First-principles data

α-cristobalite SiO2(101) with 4.9 single silanols per nm², etch step (*O)2SiF2 + CF4(g) → (*O)SiF3 + *OCF3 (CF4 breaking the Si-O back bond; once the site has reacted with 1 HF), 1.63 nm² cell by HSE06-D3(BJ)//r2SCAN+rVV10 -> computed initial thin-slab band gap including surface states 7.72 eV, highest occupied level of the slab relative to the vacuum level before reaction -9.16 eV, slab LUMO energy vs. vacuum before the reaction step -1.44 eV, computed thin-slab bandgap (transition state, surface states included) 3.43 eV, computed Eg of the thin slab with adsorbed products, surface states included 7.67 eV
Cl-terminated Si(100)-(2×1) (one Cl per dimer atom), etch step (*Si)2(*SiCl)SiCl + HF(g) → (*Si)2SiClF + *SiHCl (HF breaking the Si-Si dimer bond), in-plane cell area of 1.18 nm² by r2SCAN+rVV10 (remark: its k-points omit Γ, so the gap may be too wide) -> computed initial thin-slab band gap including surface states 1.51 eV, computed thin-slab bandgap (transition state, surface states included) 1.53 eV, computed Eg of the thin slab with adsorbed products, surface states included 1.53 eV
NH2/NH-terminated β-Si3N4(0001) (6.0 NH2/nm², 6.0 NH/nm²), etch step (*N)2(*NH)Si(SH) + H2O(g) → (*N)2(*NH)Si(OH) + H2S(g) (H2O replacing SH), in-plane cell area of 1.50 nm² by HSE06-D3(BJ)//r2SCAN+rVV10 -> computed initial thin-slab band gap including surface states 4.36 eV, highest occupied level of the slab relative to the vacuum level before reaction -5.16 eV, slab LUMO energy vs. vacuum before the reaction step -0.80 eV, computed thin-slab bandgap (transition state, surface states included) 4.24 eV, computed electronic band gap of the thin slab model at the end of the step, including surface states, with any evolved gas removed 4.39 eV, highest occupied energy level of the slab relative to vacuum after the reaction step and removal of any gaseous product -5.08 eV